Relaxed structures from a DFT study of Ga on Al's site at the perfect basal screw dislocation in AlN (P63mc)

They can include metastable forms and reference structures, such as a clean host or a free molecule. Learned potentials proposed many of the starting structures, and made any amorphous part.

The defect in the perfect supercell (Al287GaN288, charge -2), relaxed in r2SCAN:
576
Lattice="16.144 -14.9349 0 16.144 14.9349 0 0 0 12.4276" pbc="T T T"
Al 14.371 -12.441 0
N 17.84 -12.13 0
N 14.341 -10.534 0
N 19.838 -10.484 0
Al 17.918 -10.191 -0.001
Al 12.549 -9.965 0
N 12.534 -8.062 0
N 17.932 -8.118 0
N 23.329 -8.066 0
Al 8.96 -7.486 0
Al 14.327 -7.457 0
Al 19.713 -7.536 0
N 8.962 -5.587 0
N 14.333 -5.561 0
N 19.733 -5.601 0
N 25.126 -5.583 0
Al 7.164 -5 0
Al 12.543 -4.987 0
Al 17.936 -5.026 0
Al 23.33 -4.996 0
N 7.165 -3.102 0
N 12.546 -3.088 0
N 17.939 -3.11 0
N 23.33 -3.095 0
N 28.709 -3.097 0
Al 3.631 -2.609 0
Al 8.953 -2.502 0
Al 14.346 -2.518 0
Al 19.732 -2.523 0
Al 25.124 -2.507 0
N 3.838 -0.819 -0.001
N 8.969 -0.604 0
N 14.347 -0.614 0
N 19.732 -0.619 0
N 25.118 -0.608 0
N 30.501 -0.603 0
Al 7.162 -0.017 0
Al 12.552 -0.023 0
Al 17.938 -0.034 0
Al 23.325 -0.026 0
Al 28.72 -0.008 0
Ga 1.964 0.092 -0.001
N 7.175 1.888 0
N 12.556 1.878 0
N 17.938 1.867 0
N 23.32 1.874 0
N 28.706 1.894 0
Al 3.496 2.461 0.001
Al 8.961 2.474 0
Al 14.349 2.461 0
Al 19.732 2.454 0
Al 25.116 2.467 0
N 8.976 4.376 0
N 14.352 4.359 0
N 19.731 4.352 0
N 25.108 4.366 0
Al 17.937 4.942 0
Al 23.316 4.948 0
Al 7.173 4.963 0
Al 12.558 4.954 0
N 17.937 6.837 0
N 23.315 6.842 0
N 12.56 6.852 0
Al 14.355 7.437 0
Al 19.731 7.428 0
Al 8.976 7.45 0
N 14.354 9.328 0
N 19.738 9.317 0
Al 12.57 9.94 0
Al 17.94 9.913 0
N 17.951 11.79 0
Al 14.368 12.432 0
Al 17.043 -7.533 1.541
Al 20.631 -5.011 1.547
Al 4.483 -0.022 1.531
Al 31.425 -0.008 1.548
N 15.245 11.811 1.549
Al 17.053 12.412 1.549
N 15.245 -13.034 1.561
Al 17.009 -12.321 1.585
N 11.648 -10.556 1.554
Al 20.645 -9.952 1.552
Al 15.206 -9.915 1.577
N 9.853 -8.074 1.555
N 15.206 -8.021 1.556
N 20.645 -8.045 1.571
Al 11.646 -7.479 1.555
Al 22.429 -7.479 1.555
N 6.285 -5.613 1.555
N 11.647 -5.578 1.554
N 17.036 -5.598 1.554
N 22.436 -5.576 1.553
Al 9.854 -4.992 1.554
Al 15.247 -5.007 1.554
Al 26.023 -4.994 1.553
N 4.498 -3.169 1.589
N 9.856 -3.093 1.553
N 15.244 -3.099 1.554
N 20.635 -3.103 1.551
N 26.021 -3.094 1.553
Al 6.26 -2.499 1.552
Al 11.648 -2.503 1.553
Al 17.04 -2.522 1.551
Al 22.428 -2.516 1.553
Al 27.818 -2.502 1.552
N 0.863 -0.678 1.615
N 6.306 -0.603 1.574
N 11.655 -0.604 1.554
N 17.04 -0.618 1.552
N 22.426 -0.614 1.553
N 27.809 -0.603 1.552
Al 9.858 -0.015 1.553
Al 15.245 -0.03 1.552
Al 20.631 -0.033 1.553
Al 26.02 -0.017 1.552
N 4.484 1.89 1.553
N 9.865 1.885 1.554
N 15.247 1.871 1.553
N 20.629 1.868 1.553
N 26.011 1.882 1.553
Al 6.263 2.481 1.55
Al 11.657 2.468 1.553
Al 17.04 2.455 1.553
Al 22.423 2.459 1.553
Al 27.809 2.477 1.552
N 6.303 4.384 1.566
N 11.664 4.368 1.554
N 17.041 4.353 1.553
N 22.42 4.357 1.554
Al 15.248 4.948 1.554
Al 20.627 4.943 1.554
Al 9.869 4.961 1.553
Al 26.003 4.961 1.553
N 15.248 6.843 1.554
N 20.627 6.838 1.555
N 9.875 6.863 1.554
Al 11.668 7.449 1.553
Al 17.043 7.432 1.555
Al 22.422 7.432 1.554
N 11.671 9.348 1.554
N 17.043 9.322 1.557
Al 15.253 9.927 1.551
Al 20.632 9.898 1.568
N 16.957 -10.405 1.691
N 17.926 -13.024 3.101
Al 14.347 -12.449 3.106
N 14.313 -10.546 3.123
N 19.731 -10.538 3.112
Al 12.537 -9.965 3.114
Al 17.936 -9.917 3.147
N 12.538 -8.062 3.111
N 23.333 -8.065 3.111
N 17.951 -8.021 3.133
Al 8.959 -7.485 3.108
Al 14.334 -7.465 3.113
Al 19.742 -7.468 3.113
N 8.962 -5.587 3.108
N 14.336 -5.566 3.114
N 19.739 -5.567 3.111
N 25.125 -5.581 3.107
Al 7.166 -4.995 3.106
Al 12.545 -4.989 3.108
Al 17.935 -5.011 3.101
Al 23.329 -4.995 3.107
N 7.172 -3.1 3.108
N 12.547 -3.089 3.107
N 17.938 -3.102 3.106
N 23.329 -3.094 3.107
N 28.711 -3.094 3.106
Al 3.586 -2.513 3.101
Al 8.958 -2.501 3.107
Al 14.345 -2.512 3.105
Al 19.734 -2.522 3.104
Al 25.124 -2.507 3.106
N 3.591 -0.613 3.103
N 8.975 -0.603 3.113
N 14.347 -0.611 3.106
N 19.733 -0.618 3.106
N 25.119 -0.607 3.106
N 30.492 -0.597 3.107
Al 1.793 0.001 3.07
Al 7.177 -0.008 3.111
Al 12.552 -0.02 3.107
Al 17.938 -0.033 3.105
Al 23.325 -0.025 3.106
Al 28.71 -0.011 3.106
N 7.178 1.892 3.11
N 12.556 1.879 3.107
N 17.938 1.868 3.106
N 23.32 1.874 3.106
N 28.693 1.889 3.109
Al 3.578 2.488 3.09
Al 8.966 2.476 3.107
Al 14.35 2.462 3.107
Al 19.732 2.456 3.106
Al 25.115 2.468 3.106
N 8.982 4.377 3.111
N 14.352 4.361 3.107
N 19.73 4.354 3.107
N 25.107 4.367 3.107
Al 17.936 4.943 3.108
Al 7.185 4.966 3.11
Al 12.56 4.957 3.107
Al 23.315 4.951 3.108
N 17.935 6.837 3.109
N 23.313 6.847 3.11
N 12.562 6.855 3.107
Al 14.356 7.443 3.108
Al 19.729 7.426 3.112
Al 8.979 7.453 3.108
N 14.357 9.338 3.11
N 19.73 9.312 3.117
Al 12.57 9.943 3.106
Al 17.943 9.924 3.109
N 17.947 11.807 3.113
Al 14.37 12.44 3.097
Al 17.053 12.443 4.65
N 15.245 -13.037 4.661
Al 17.045 -12.445 4.66
N 11.642 -10.558 4.666
N 17.037 -10.542 4.685
Al 15.245 -9.963 4.659
Al 20.632 -9.965 4.658
N 9.853 -8.073 4.662
N 15.24 -8.057 4.66
N 20.64 -8.06 4.666
Al 11.646 -7.478 4.663
Al 17.037 -7.464 4.666
Al 22.431 -7.481 4.661
N 6.273 -5.594 4.66
N 11.647 -5.578 4.662
N 17.033 -5.564 4.666
N 22.432 -5.578 4.661
Al 9.854 -4.992 4.661
Al 15.24 -4.988 4.663
Al 20.635 -4.993 4.661
Al 26.023 -4.993 4.66
N 4.483 -3.102 4.665
N 9.859 -3.093 4.661
N 15.242 -3.089 4.662
N 20.636 -3.092 4.661
N 26.021 -3.094 4.66
Al 6.27 -2.502 4.658
Al 11.651 -2.504 4.661
Al 17.041 -2.515 4.658
Al 22.43 -2.51 4.66
Al 27.819 -2.501 4.659
N 0.909 -0.594 4.661
N 6.278 -0.602 4.662
N 11.658 -0.605 4.662
N 17.04 -0.613 4.659
N 22.427 -0.611 4.66
N 27.808 -0.603 4.661
Al 4.477 -0.009 4.65
Al 9.863 -0.013 4.662
Al 15.246 -0.027 4.659
Al 20.631 -0.03 4.659
Al 26.017 -0.018 4.66
Al 31.405 -0.006 4.654
N 4.48 1.894 4.657
N 9.867 1.886 4.662
N 15.247 1.873 4.66
N 20.629 1.869 4.659
N 26.007 1.881 4.661
Al 6.271 2.479 4.657
Al 11.659 2.471 4.661
Al 17.041 2.457 4.66
Al 22.423 2.46 4.66
Al 27.803 2.476 4.661
N 6.285 4.382 4.663
N 11.667 4.37 4.662
N 17.041 4.354 4.661
N 22.419 4.358 4.66
Al 20.626 4.945 4.662
Al 9.873 4.963 4.662
Al 15.249 4.951 4.66
Al 25.999 4.961 4.662
N 15.25 6.848 4.661
N 20.627 6.84 4.664
N 9.877 6.864 4.661
Al 17.043 7.44 4.662
Al 22.415 7.444 4.66
Al 11.67 7.452 4.66
N 17.043 9.334 4.664
N 11.671 9.351 4.66
Al 15.256 9.943 4.659
Al 20.622 9.937 4.66
N 15.255 11.84 4.658
N 17.939 -13.039 6.214
Al 14.353 -12.45 6.213
N 14.34 -10.548 6.213
N 19.737 -10.546 6.214
Al 12.55 -9.968 6.214
Al 17.939 -9.957 6.214
N 12.545 -8.066 6.214
N 17.94 -8.051 6.214
N 23.332 -8.066 6.214
Al 8.957 -7.483 6.214
Al 14.343 -7.479 6.214
Al 19.735 -7.477 6.214
N 8.959 -5.585 6.214
N 14.339 -5.576 6.214
N 19.735 -5.573 6.214
N 25.125 -5.581 6.214
Al 7.165 -4.994 6.214
Al 12.547 -4.991 6.214
Al 17.939 -4.989 6.214
Al 23.33 -4.995 6.214
N 7.17 -3.096 6.214
N 12.55 -3.091 6.214
N 17.941 -3.089 6.214
N 23.33 -3.094 6.214
N 28.712 -3.093 6.214
Al 3.586 -2.499 6.214
Al 8.959 -2.502 6.214
Al 14.345 -2.505 6.214
Al 19.736 -2.511 6.214
Al 25.125 -2.507 6.214
N 3.593 -0.6 6.213
N 8.966 -0.602 6.214
N 14.348 -0.607 6.214
N 19.734 -0.611 6.214
N 25.117 -0.608 6.214
N 30.503 -0.598 6.214
Al 1.798 -0.005 6.213
Al 7.167 -0.01 6.214
Al 12.554 -0.018 6.214
Al 17.938 -0.031 6.214
Al 23.324 -0.024 6.214
Al 28.712 -0.011 6.214
N 7.173 1.891 6.214
N 12.557 1.881 6.214
N 17.938 1.869 6.214
N 23.319 1.874 6.214
N 28.699 1.89 6.214
Al 3.586 2.483 6.214
Al 8.965 2.476 6.214
Al 14.351 2.463 6.214
Al 19.731 2.455 6.214
Al 25.112 2.469 6.214
N 8.976 4.377 6.214
N 14.354 4.362 6.214
N 19.73 4.352 6.214
N 25.102 4.368 6.214
Al 17.938 4.946 6.214
Al 7.179 4.966 6.214
Al 12.562 4.959 6.214
Al 23.311 4.954 6.214
N 17.938 6.842 6.214
N 12.565 6.858 6.214
N 23.311 6.853 6.214
Al 14.358 7.449 6.214
Al 19.729 7.441 6.214
Al 8.979 7.453 6.214
N 14.359 9.347 6.214
N 19.729 9.337 6.214
Al 12.569 9.944 6.214
Al 17.938 9.942 6.214
N 17.937 11.839 6.214
Al 14.367 12.439 6.214
N 17.037 -10.542 7.742
N 15.245 -13.037 7.766
Al 17.045 -12.445 7.767
N 11.642 -10.558 7.761
Al 15.245 -9.963 7.769
Al 20.632 -9.965 7.769
N 9.853 -8.073 7.765
N 15.24 -8.057 7.767
N 20.64 -8.06 7.761
Al 11.646 -7.478 7.764
Al 17.037 -7.464 7.761
Al 22.431 -7.481 7.766
N 6.273 -5.594 7.767
N 11.647 -5.578 7.765
N 17.033 -5.564 7.761
N 22.432 -5.578 7.766
Al 9.854 -4.992 7.766
Al 15.24 -4.988 7.764
Al 20.635 -4.993 7.766
Al 26.023 -4.993 7.767
N 4.483 -3.103 7.762
N 9.859 -3.093 7.766
N 15.242 -3.089 7.766
N 20.636 -3.092 7.766
N 26.021 -3.094 7.767
Al 6.27 -2.502 7.769
Al 11.651 -2.504 7.767
Al 17.041 -2.515 7.769
Al 22.43 -2.51 7.767
Al 27.819 -2.501 7.768
N 0.909 -0.594 7.766
N 6.278 -0.603 7.765
N 11.658 -0.605 7.765
N 17.04 -0.613 7.768
N 22.427 -0.611 7.767
N 27.808 -0.603 7.766
Al 4.477 -0.009 7.776
Al 9.863 -0.013 7.765
Al 15.246 -0.027 7.768
Al 20.631 -0.03 7.769
Al 26.017 -0.018 7.767
Al 31.405 -0.006 7.774
N 4.48 1.894 7.771
N 9.867 1.886 7.766
N 15.247 1.873 7.767
N 20.629 1.869 7.768
N 26.007 1.881 7.766
Al 6.271 2.479 7.771
Al 11.659 2.471 7.767
Al 17.041 2.457 7.767
Al 22.423 2.46 7.767
Al 27.803 2.476 7.766
N 6.285 4.382 7.765
N 11.666 4.37 7.766
N 17.041 4.354 7.766
N 22.419 4.358 7.767
Al 20.626 4.945 7.765
Al 9.873 4.963 7.766
Al 15.249 4.951 7.767
Al 25.999 4.961 7.764
N 15.25 6.848 7.766
N 20.627 6.84 7.763
N 9.877 6.864 7.766
Al 17.043 7.44 7.766
Al 22.415 7.444 7.767
Al 11.67 7.452 7.767
N 17.043 9.334 7.764
N 11.671 9.351 7.767
Al 15.256 9.943 7.769
Al 20.622 9.936 7.767
N 15.255 11.84 7.769
Al 17.053 12.443 7.777
N 17.926 -13.025 9.326
Al 14.347 -12.449 9.321
N 14.313 -10.546 9.304
N 19.731 -10.539 9.316
Al 12.537 -9.965 9.313
Al 17.936 -9.917 9.28
N 12.538 -8.062 9.316
N 23.333 -8.065 9.317
N 17.951 -8.021 9.294
Al 8.959 -7.485 9.319
Al 14.334 -7.465 9.314
Al 19.742 -7.468 9.315
N 8.962 -5.587 9.319
N 14.336 -5.566 9.313
N 19.739 -5.567 9.316
N 25.125 -5.581 9.32
Al 7.166 -4.995 9.322
Al 12.544 -4.989 9.319
Al 17.935 -5.011 9.326
Al 23.329 -4.995 9.321
N 7.172 -3.1 9.319
N 12.547 -3.09 9.321
N 17.938 -3.102 9.321
N 23.329 -3.094 9.32
N 28.712 -3.094 9.321
Al 3.586 -2.514 9.326
Al 8.958 -2.502 9.32
Al 14.345 -2.512 9.322
Al 19.734 -2.522 9.323
Al 25.124 -2.507 9.321
N 3.591 -0.614 9.323
N 8.975 -0.603 9.315
N 14.347 -0.611 9.321
N 19.733 -0.618 9.321
N 25.119 -0.607 9.321
N 30.492 -0.597 9.32
Al 7.177 -0.008 9.316
Al 12.552 -0.02 9.321
Al 17.938 -0.033 9.322
Al 23.325 -0.025 9.321
Al 28.71 -0.011 9.321
N 7.178 1.892 9.318
N 12.556 1.879 9.32
N 17.938 1.868 9.321
N 23.32 1.874 9.321
N 28.693 1.889 9.318
Al 3.577 2.488 9.338
Al 8.965 2.476 9.32
Al 14.35 2.462 9.321
Al 19.732 2.456 9.321
Al 25.115 2.468 9.321
N 8.982 4.377 9.316
N 14.352 4.36 9.32
N 19.73 4.354 9.32
N 25.107 4.367 9.32
Al 17.936 4.943 9.32
Al 7.185 4.966 9.318
Al 12.56 4.957 9.321
Al 23.315 4.951 9.319
N 17.935 6.837 9.318
N 23.313 6.847 9.317
N 12.562 6.855 9.32
Al 14.356 7.443 9.319
Al 19.729 7.426 9.316
Al 8.979 7.453 9.32
N 14.357 9.338 9.317
N 19.73 9.312 9.31
Al 12.57 9.943 9.321
Al 17.943 9.924 9.318
N 17.947 11.807 9.314
Al 14.37 12.44 9.33
Al 1.793 0 9.356
N 16.956 -10.406 10.736
Al 17.009 -12.322 10.842
N 4.498 -3.169 10.838
N 0.861 -0.678 10.811
N 15.244 -13.033 10.866
N 11.648 -10.556 10.873
Al 20.644 -9.952 10.875
Al 15.205 -9.915 10.85
N 9.853 -8.074 10.873
N 15.206 -8.021 10.871
N 20.645 -8.045 10.856
Al 11.646 -7.479 10.872
Al 17.043 -7.533 10.886
Al 22.429 -7.479 10.873
N 6.285 -5.613 10.873
N 11.647 -5.578 10.873
N 17.036 -5.598 10.873
N 22.436 -5.576 10.874
Al 9.853 -4.992 10.874
Al 15.247 -5.007 10.873
Al 20.631 -5.011 10.88
Al 26.023 -4.994 10.874
N 9.856 -3.093 10.874
N 15.244 -3.099 10.873
N 20.635 -3.103 10.876
N 26.021 -3.094 10.874
Al 6.26 -2.499 10.875
Al 11.648 -2.503 10.874
Al 17.04 -2.522 10.876
Al 22.428 -2.516 10.875
Al 27.818 -2.502 10.875
N 6.306 -0.603 10.853
N 11.655 -0.604 10.873
N 17.04 -0.618 10.875
N 22.426 -0.614 10.874
N 27.809 -0.603 10.876
Al 4.483 -0.024 10.895
Al 9.858 -0.015 10.874
Al 15.245 -0.03 10.875
Al 20.631 -0.033 10.874
Al 26.02 -0.017 10.875
Al 31.424 -0.008 10.878
N 4.483 1.888 10.875
N 9.865 1.885 10.874
N 15.246 1.871 10.874
N 20.629 1.868 10.874
N 26.011 1.882 10.874
Al 6.263 2.48 10.878
Al 11.657 2.468 10.874
Al 17.04 2.455 10.874
Al 22.423 2.459 10.874
Al 27.809 2.477 10.875
N 6.302 4.383 10.862
N 11.664 4.368 10.873
N 17.041 4.353 10.874
N 22.42 4.357 10.873
Al 15.248 4.947 10.874
Al 20.627 4.943 10.873
Al 9.869 4.961 10.874
Al 26.003 4.961 10.874
N 15.248 6.843 10.873
N 20.627 6.838 10.872
N 9.875 6.863 10.873
Al 11.668 7.449 10.874
Al 17.043 7.432 10.872
Al 22.422 7.432 10.873
N 11.671 9.348 10.873
N 17.043 9.321 10.87
Al 15.253 9.927 10.876
Al 20.632 9.898 10.859
N 15.245 11.811 10.878
Al 17.053 12.412 10.878
